Simulation summary

MnCaBaO4 [I4mm, tetragonal], +0.5% uniaxial strain along [001]
functional: r²SCAN
remark: doubtful
mh* (harmonic average over directions): 1.358 m_e